DFT results

Compound, Space group, Method, Average Bader volume of Ru [Å^3], Average Bader volume of Rh [Å^3], Average Bader volume of Al [Å^3]
RuRh5Al6, Immm, r2SCAN meta-GGA, 22.3, 21.2, 4.9